Simulation summary

At the PBE+D3(BJ) level, In4GaP4As in Cm shows a mean electron mass of 0.06 electron masses.
At the PBE+D4 level, monoclinic Al2Ga6Te3Se3S2 in Pm, no. 6 shows a mean electron mass of 0.16 electron masses.
According to LDA, GeAs2-type SiP2 has a mean electron mass of 0.31 electron masses.
According to PBEsol+D3, beta-GaS in P63/mmc has a mean electron mass of 0.54 electron masses.
According to PBE, monoclinic Cd3HgSeS3 in Pm, no. 6 has a mean electron mass of 0.07 electron masses.
At the PBE level, Cd3HgZnTe5 in Cm shows a mean electron mass of 0.04 electron masses.
At the LDA level, monoclinic ZrBr4 in P2/c, no. 13 shows a mean electron mass of 2.18 electron masses.
At the rev-vdW-DF2 level, AlIn2Ga9N12 in Cm shows a mean electron mass of 0.15 electron masses.
At the PBEsol level, tetragonal Rb4Al3GaO8 in P-4m2, no. 115 shows a mean electron mass of 0.38 electron masses.
At the PBEsol level, orthorhombic B4P2AsSb in Pmm2, no. 25 shows a mean electron mass of 0.30 electron masses.
At the PBEsol level, orthorhombic MgZnCd2O4 in Amm2, no. 38 shows a mean electron mass of 0.10 electron masses.
At the LDA level, rhombohedral GeBiSbSe4 in R3m, no. 160 (remark: doubtful: the gap is so narrow that the bands may be inverted) shows a mean electron mass of 0.14 electron masses.